compound, space group, functional, remark, E_f [eV atom⁻¹]
cubic VNi, No. 221, RPA@PBEsol, doubtful: it includes the strain energy of another functional's geometry, 0.00
tetragonal NbTi3, No. 139, OFR2, -, 0.08
tetragonal Pd5Cd, No. 123, hybrid DFT (HSE06), -, -0.20
Hf2WIn, P4/mmm, PET-OMat-S (machine-learned potential), -, -0.13